First-principles data

| crystal | case | functional | remark | result |
|---|---|---|---|---|
| a-GaZnO (Ga:Zn = 1:1) | Ga atom (with a share of the trapped electrons; neighbours O at 1.87, 1.91 and 1.93 Å; nearest metal Ga at 2.49 Å; 2.54 Å from the defect) at interstitial H (charge -1; as a hydroxyl; nearest metals Ga at 2.5 Å, Zn at 2.6 Å, Zn at 2.8 Å, Zn at 2.8 Å and Ga at 3.1 Å) | r2SCAN ΔSCF | not checked against measurements; a learned potential made the glass; metals trap two of the electrons; includes a lasting rearrangement of the glass; without the cell's charged background, about 0.2 eV higher per unit of positive charge | gallium 2p core-level binding energy minus its mean value in the film without defects -0.48 eV |
| GaN(0001) with an overlayer of HfO₂ | Ga atom (bonded to 3 N at 1.99 to 2.00 Å; 0.0 Å from the defect's centre; 0.7 Å into the GaN from the interface at the Ga face (0001) of GaN) at a Ga dangling bond (backed by three N) (charge 0; spin moment 1 μB; 0.7 Å into the GaN from the interface at the Ga face (0001) of GaN) in a stack | PBEsol ΔSCF on HSE06 geometries | atoms' shifts narrowly missed their lab check; one small model of the interface; the mean of any spin-split line | Ga 2p chemical shift relative to the same atom in the absence of the defect -0.01 eV |
| Ga₂O₃ (amorphous) | Ga atom (with a share of the trapped electrons; neighbours O at 1.88, 1.97, 1.97 and 2.19 Å; nearest metal Ga at 2.41 Å; 3.28 Å from the defect) at interstitial H (charge -1; as a hydroxyl; nearest metals Ga at 2.4 Å, Ga at 2.5 Å, Ga at 2.7 Å, Ga at 3.3 Å and Ga at 3.3 Å) | LAK ΔSCF on r2SCAN geometries | not checked against measurements; a learned potential made the glass; metals trap two of the electrons; includes a lasting rearrangement of the glass; without the cell's charged background, about 0.2 eV higher per unit of positive charge | gallium 2p core-level binding energy minus its mean value in the film without defects -0.91 eV |
| a-InGaO (In:Ga = 1:2) | Ga atom (neighbours O at 1.87, 1.90, 1.93, 2.01 and 2.01 Å; nearest metal Ga at 2.80 Å; 2.31 Å from the defect) at interstitial H (charge +1; as a hydroxyl; nearest metals Ga at 2.3 Å, In at 2.7 Å, Ga at 3.1 Å, In at 3.3 Å and Ga at 3.3 Å) | HSE06 ΔSCF on r2SCAN geometries | not checked against measurements; a learned potential made the glass; without the cell's charged background, about 0.2 eV higher per unit of positive charge | gallium 2p core-level binding energy minus its mean value in the film without defects 0.23 eV |